First-principles data

Q: What does r²SCAN give for cubic Cu5Zn8 [I-43m]?
A: The magnetic moment is 0.00 μ_B/atom.

Task: estimate the r2SCAN+rVV10 result for FeSi-type OsSi.
Answer: magnetic moment 0.00 μ_B/atom